Task: estimate the r2SCAN meta-GGA result for interstitial La in a-Si:H with 10 at.% H (in the +1 charge state, mean over the most stable site of each cell) (remark: this method missed its lab check; a learned potential made the glass).
Answer: nearest-neighbor distance of La 2.74 Å

Task: estimate the PBEsol ΔSCF on HSE06 geometries result for an O atom (bonded to 1 H at 0.96 Å and 3 Hf at 2.13 to 2.64 Å; bonded to the added H; 2.9 Å into the amorphous HfO2 from the interface) at interstitial H (charge +1; 2.2 Å into the amorphous HfO2 from the interface) in a stack of HfO2/Si(001) (remark: atoms' shifts narrowly missed their lab check; one small model of the interface).
Answer: oxygen 1s binding energy minus its average over the interior of the amorphous HfO2 lacking the defect 1.57 eV, initial-state O 1s CLS vs. the mean line of the defect-free a-HfO2 interior 1.03 eV and final-state term in ΔEB(O 1s), taking the interior mean of the defect-free amorphous HfO2 as zero 0.54 eV

Task: estimate the r2SCAN with a full core hole result for an O atom (neighbours Ga at 1.97 Å (which has 4 O), Zn at 2.03 Å (5 O), In at 2.09 Å (5 O), In at 2.33 Å (4 O); 2.39 Å from the defect) at an O vacancy (charge 0; the missing O was bonded to 1 In, 2 Ga and 1 Zn; nearest metals In at 1.6 Å, Zn at 2.0 Å, Ga at 2.3 Å, Ga at 2.5 Å and Ga at 2.8 Å) in non-crystalline InGaZnO4 (remark: such values missed their lab check; a learned potential made the glass).
Answer: O K-edge onset energy relative to that of the same atom in the defect-free cell 0.08 eV and O K-edge NEXAFS centroid shift referenced to the same atom without the defect 0.61 eV

Q: What does PBE0-D3(BJ) give for the gas-phase reaction [Ag(OH)]2 → 2 Ag(OH) (remark: not checked against measurements)?
A: The enthalpy of dissociation at 298 K is 163.5 kJ/mol and the entropy of reaction at 298 K and 1 bar is 157 J/(mol K).

Q: What does harmonic transition-state theory on r2SCAN+rVV10//rev-vdW-DF2 give for the elementary step COOH* → CO* + OH* on the Mo/N termination of β-Mo2N(001) (remark: the same calculation in rev-vdW-DF2 missed its lab check on barriers)?
A: The log10 of the rate constant of the forward reaction in s⁻¹ at 200 °C is 11.5, the log10 of the rate constant of the forward reaction in s⁻¹ at 300 °C is 11.8, the log10 of the rate constant of the forward reaction in s⁻¹ at 400 °C is 12.0 and the log10 of the reverse rate coefficient in s⁻¹ per surface site at 300 °C, for unit coverages of the reacting species is 5.4.

Q: What does r2SCAN meta-GGA give for a Si vacancy near the SiO2-covered polar faces of 4H-SiC (5.8 Å into the 4H-SiC from interface 1, the Si face, (0001), of 4H-SiC against SiO2, at a site bonded to 4 C, Fermi level at the VBM of 4H-SiC, against Si) (remark: one site in one model; not checked against measurements)?
A: The ΔEf, charge state -1 is 8.45 eV, the ΔEf, charge state -2 is 10.46 eV and the ΔEf, charge state -3 is 12.98 eV.

Q: What does binary-encounter-Bethe (BEB) theory on Hartree-Fock orbitals with an ωB97M-V threshold give for gaseous Ru(CO)3(PMe3) (name: tricarbonyl(trimethylphosphine)ruthenium) (remark: not checked against measurements; Hartree-Fock's electronic state may differ from DFT's)?
A: The Maxwellian electron-impact ionization rate coefficient at Te = 2 eV is 9.9e-16 m³/s, the Maxwellian electron-impact ionization rate coefficient at Te = 3 eV is 5.9e-15 m³/s, the Maxwellian electron-impact ionization rate coefficient at Te = 5 eV is 3.3e-14 m³/s and the Maxwellian electron-impact ionization rate coefficient at Te = 10 eV is 1.6e-13 m³/s.

Q: What does harmonic transition-state theory on optB88-vdW//rev-vdW-DF2 give for *NbBr5 + *SiCl3 → *NbBr4 + *SiBrCl3 on Si-terminated NbSi2(10-12) (remark: the same calculation in rev-vdW-DF2 missed its lab check on barriers; further bonds break past the saddle)?
A: The log10 k_fwd (s⁻¹ per site, unit coverages) at 200 °C is 2.5, the log10 k_fwd (s⁻¹ per site, unit coverages) at 300 °C is 4.2, the log10 k_fwd (s⁻¹ per site, unit coverages) at 400 °C is 5.4 and the log10 of the reverse rate coefficient in s⁻¹ per surface site at 300 °C, for unit coverages of the reacting species is 6.2.

Task: estimate the HSEsol result for a silicon–germanium divacancy (V_Si–V_Ge) in zinc-blende GeSi in F-43m, no. 216 (ordered phase of the alloy, minimum-energy defect configuration at each q) (remark: the spin is unsure; not checked against measurements).
Answer: lowest principal value of the elastic dipole tensor for q = -1, EF = E_VBM (positive = expansive) -40.5 eV, elastic dipole tensor, middle principal component, q = -1, EF at VBM, positive if the defect expands the lattice -13.5 eV and largest principal value of the elastic dipole tensor in charge state -1 with the Fermi level at the VBM (positive for lattice expansion) -7.4 eV

Task: estimate the B2GP-PLYP-D3(BJ)//ωB97X-D3(BJ) result for the gas-phase ion-pair formation e⁻ + NbO(NH2)2 → NbO(NH2)⁺ + NH2⁻ + e⁻ (remark: not checked against measurements).
Answer: 0 K thermochemical threshold energy 10.65 eV

Task: estimate the ωB97M-V/C-PCM//B3LYP-D4 with no outer waters result for the reaction [Cu(H2O)4]⁺ + C3H3NS ⇌ [Cu(C3H3NS)(H2O)3]⁺ + H2O in aqueous solution (ligand, in any protonation state: thiazole) (remark: the same calculation in ωB97M-V/SMD missed its lab check).
Answer: base-10 logarithm of the binding constant K at 25 °C 3.6

Q: What does r2SCAN+rVV10 give for the etch step (*N)2(*NH)SiF + HF(g) → (*N)(*NH)SiF2 + *NH (HF breaking the Si-N back bond (to *N), with a neighbouring group of the surface as the proton's relay) on β-Si3N4(0001) with 6.0 NH2 and 6.0 NH per nm² (1.50 nm² cell) (remark: not checked against measurements)?
A: The initial-state adsorption energy E_ads (negative values indicate binding) is -0.82 eV, the energy of reaction, separated reactants to product is 0.01 eV and the E_rxn at the lowest-energy site found, separated reactants → product is -0.34 eV.

Q: What does PBE0-D3(BJ)//ωB97X-D3(BJ) give for the gas-phase dissociation SnMe3(vinyl) → SnMe2(vinyl) + CH3 (remark: not checked against measurements)?
A: The dissociation energy at 0 K is 2.86 eV.

Q: What does BEEF-vdW on rescaled rev-vdW-DF2 geometries give for substitutional F at the Rh site 0.2 Å below the Al/Rh-terminated RhAl(110) surface (fluorine relaxes away from the ideal site) (remark: the same calculation in rev-vdW-DF2 missed its lab check on pure metals)?
A: The substitution energy of F for Rh (F referenced to gas-phase HF minus ½ H2, Rh to solid Rh) is 0.51 eV and the segregation energy ΔE_seg referenced to a like site 4.3 Å beneath the surface (negative values favour this site) is -2.72 eV.

Q: What does DFT (PBEsol) give for wurtzite AlN with La on 8.33% of the cation sites, with the dopants filling adjacent basal planes in turn (stress-free, Al44La4N48 cell, uniform polarization reversal through the layered hexagonal structure) (remark: the same calculation in r2SCAN+rVV10 missed its lab check; real films switch at far lower fields)?
A: The intrinsic coercive field for forward switching, from the steepest slope of the energy path is 28.9 MV/cm and the homogeneous-switching coercive field from the path's steepest slope, backward is 29.3 MV/cm.

Task: estimate the transition-state theory on rev-vdW-DF2//r2SCAN+rVV10 result for the reaction Ge2H6(g) → Ge2H5* + H* (dissociative adsorption) at the two atoms of one dimer (bare Si and bare Si) on otherwise Cl-covered Si(001)-2×1 (2.36 nm² cell) (remark: r2SCAN+rVV10 missed its lab check on barriers).
Answer: common logarithm of the reaction rate in s⁻¹ per open site under 1 Torr of reactant gas at 600 °C 4.2, common logarithm of the reaction rate in s⁻¹ per open site under 1 Torr of reactant gas at 800 °C 3.8, common logarithm of the reaction rate in s⁻¹ per open site under 1 Torr of reactant gas at 1000 °C 3.6, common logarithm of the rate coefficient in s⁻¹ for reaction from the adsorbed state at T = 400 °C 10.8, common logarithm of the rate coefficient in s⁻¹ for reaction from the adsorbed state at T = 600 °C 11.2 and common logarithm of the rate coefficient in s⁻¹ for reaction from the adsorbed state at T = 800 °C 11.5

Q: What does r2SCAN+rVV10 give for a MoSe2/WSe2/WSe2 trilayer with AbA BaB AcA stacking (bottom to top) (atomic planes listed from the bottom, A/B/C for anions, layers strained to share one in-plane unit cell) (remark: not checked against measurements)?
A: The valence-band maximum (VBM) at Γ vs. vacuum above the slab is -5.178 eV, the projected weight of the highest-energy valence band state on layer 1 from the bottom is 12 %, the projected weight of the highest-energy valence band state on layer 2 from the bottom is 59 %, the projected weight of the highest-energy valence band state on layer 3 from the bottom is 29 %, the conduction band edge at K with respect to the vacuum level above the slab is -4.014 eV and the CBM weight on layer 1 from the bottom is 100 %.

Task: estimate the HSE06 on r2SCAN+rVV10 geometries result for Ba-doped m-HfO2 (P21/c), 3.12 cat% Ba, with 1.56% compensating O vacancies (in-plane cell vectors of the polar phase's (001) plane scaled by 0% biaxial strain, own orientation of lowest energy, one special quasi-random Hf31BaO63 cell) (remark: not checked against measurements).
Answer: energy difference from the polar Pca2_1 film, E − E_film(Pca2_1) -42.2 meV per formula unit

Task: estimate the PBEsol ΔSCF on r2SCAN+rVV10 geometries result for a C atom (in CH3; bonded to 3 H, and to Al of the surface) of reacted ZnMe2 (split into CH3Zn (on O) and CH3 (on Al)) on clean α-Al2O3(0001) surface (areal coverage of 0.73 per square nanometer) (remark: not checked against measurements; other products may be lower).
Answer: core-level C 1s binding-energy shift (relative to C bonded to 3 H and Zn in gaseous ZnMe2) -2.09 eV

Q: What does PBE0-D3(BJ)//ωB97X-D3(BJ) give for dissociative ionization of gaseous SOBr into SO + Br⁺ + 2 e⁻ by electron impact (remark: not checked against measurements)?
A: The 0 K thermochemical threshold energy is 13.66 eV.

Task: estimate the PBE0-D3(BJ)//ωB97X-D3(BJ) result for the gas-phase formation of NbHF4 and SiF(CH3)3 from NbF5 and SiH(CH3)3 via ligand exchange (remark: not checked against measurements).
Answer: activation enthalpy ΔH‡ at 298 K for the singlet pathway from isolated reactants 49.9 kJ/mol

Q: What does r2SCAN meta-GGA give for interstitial O near the interface of amorphous HfO2 on amorphous InGaZnO4 (0.5 Å into the amorphous HfO2 from interface 1, bonded to 1 O + 1 Zn at charge +2, bonded to 1 Hf + 1 In + 1 Zn at charge -2) (remark: one site in one model; includes a wider rearrangement of the stack; the defect moves or rebonds away from this site; not converged with the cell's size; its depth differs with its charge; the same calculation in HSE06 missed its lab check)?
A: The effective electron correlation energy, U_eff, of the defect in charge state -1 is -0.90 eV.

Q: What does CCSD(T)//ωB97X-D3(BJ) give for vapor-phase SiF2 insertion into a bond of TiI4 producing Ti(SiF2I)I3 (remark: the same calculation in ωB97M-V missed its lab check on activation energies; its basis overbinds saddles with such heavy atoms, so the barrier is probably too low)?
A: The activation enthalpy ΔH‡ at 298 K for the singlet pathway from isolated reactants is -2.6 kJ/mol.

Q: What does DFT (PBEsol) give for parkerite-type Bi2Rh3S2 (r2SCAN-relaxed structure, c < b < a)?
A: The resistivity-mean free path product ρλ in the constant-λ approximation (from the orientationally averaged conductivity) is 33.4 ×10⁻¹⁶ Ω m².

Task: estimate the LDA on r2SCAN+rVV10 geometries result for a vacuum-separated Hf0.5Zr0.5O2 (111) slab containing 5 cation planes and constructed from the nonpolar orthorhombic structure (space group Pbcn) (2 H2O adsorbed on each side of the slab per 48 Å² cell, Hf and Zr on alternating planes, indexed to a 4.9 × 5.7 × 5.2 Å bulk cell) (remark: not checked against measurements).
Answer: E_form from bulk monoclinic P21/c and free molecular H2O at 0 K 219.5 meV per cation and ΔE_bulk of the parent phase relative to the m-phase (P21/c) 194.4 meV per cation

Task: estimate the r2SCAN+rVV10 result for the originally bare (10-10) face of wurtzite-type ZnO after uptake of 1.5 HBr molecules per square nanometer (1.34 nm² surface cell).
Answer: avg. Bader partial charge prior to modification, surface Zn binding 1 added Br 1.24 e, avg. Bader partial charge, surface Zn carrying 1 added Br, after modification 1.25 e, initial mean bond distance to back-bonded O neighbors, intact bonds, for surface Zn that takes up 1 added Br 1.888 Å and mean bond distance from surface Zn carrying 1 added Br to its back-bonded O neighbours, intact bonds, after modification 1.966 Å

Task: estimate the r2SCAN meta-GGA result for polar orthorhombic (Pca21) Hf0.5Zr0.5O2 with Mg on 6.25% of the cation sites and compensating vacancies on 3.12% of the O sites ((001) film at +2% biaxial strain, one quasi-random Hf15Zr15Mg2O62 cell, single domain, axis 1 the long one and 3 along the polarization as counted from fluorite) (remark: not checked against measurements).
Answer: e33 piezoelectric coefficient -1.39 C/m2, e31 piezoelectric coefficient -2.51 C/m2, e32 piezoelectric coefficient -1.58 C/m2, e15 piezoelectric coefficient -0.36 C/m2 and e24 piezoelectric coefficient 0.50 C/m2

Q: What does r2SCAN meta-GGA give for an O-vacancy defect with 2 added H near the interface of amorphous SiO2 on amorphous InGaZnO4, model 2 (distance from interface 2 into the amorphous InGaZnO4: 1.3 Å) (remark: one site in one model; not checked against measurements)?
A: The EB (positive = exothermic binding) from 2 atomic H, same charge 0 on both sides of the reaction is 4.54 eV.

Q: What does harmonic transition-state theory on RPBE//rev-vdW-DF2 give for the reaction N2H4* + F* → NH2NH* + HF* on the Ru(0001) surface (remark: a lower minimum than the products' lies just after the saddle)?
A: The log10 of the reverse rate coefficient in s⁻¹ per surface site at 300 °C, for unit coverages of the reacting species is 10.4.

Task: estimate the rev-vdW-DF2 result for an ordered monolayer of the silanetriol C12H28O3Si (O-H* + R-Si(OH)3 → O-Si(OH)2R* + H2O, R = dodecyl) on α-quartz SiO2(0001) surface with a geminal silanol density of 9.7 nm⁻² (remark: not checked against measurements; the silanes aren't cross-linked; a small difference, which magnifies errors; at one density or more, includes a rearrangement of the surface).
Answer: ΔE per added molecule (3.25 → 4.87 molecules/nm², ΔE < 0 favorable) -1.8 eV

Q: What does HSE06 on r2SCAN+rVV10 geometries give for a freestanding HfO2 membrane with (010) faces and 8 cation layers, derived from the polar oIII polymorph (Pca2_1) (polar c axis, coverage of 2 H2O per 26 Å² on each face) (remark: not checked against measurements; sensitive to the arrangement of H; the k-mesh can miss a band edge)?
A: The average ionization potential of the two surfaces is 8.08 eV, the electron affinity E_vac − EC (avg. of both sides) is 1.87 eV and the computed energy gap (counting any surface states) is 6.21 eV.

Q: What does scalar-relativistic r2SCAN give for a neutral B atom interacting with a neutral Br atom in vacuum (ΔE = E_pair − ΣE_atom, lowest electronic state identified) (remark: not checked against measurements)?
A: The potential energy of interaction with the atoms 0.125 Å apart is 8360.1 eV, the potential energy of interaction with the atoms 0.15 Å apart is 6031.5 eV, the potential energy of interaction with the atoms 0.2 Å apart is 3448.3 eV, the potential energy of interaction with the atoms 0.25 Å apart is 2184.2 eV, the potential energy of interaction with the atoms 0.3 Å apart is 1494.7 eV and the potential energy of interaction with the atoms 0.35 Å apart is 1060.8 eV.